{"formula": "Cd5HgS3TeSe2", "sg": "Cm", "xc": "HSE06", "minimum first-shell coordination distance d_min of Hg [Å]": 2.581, "longest Hg bond length in the first coordination shell [Å]": 2.655}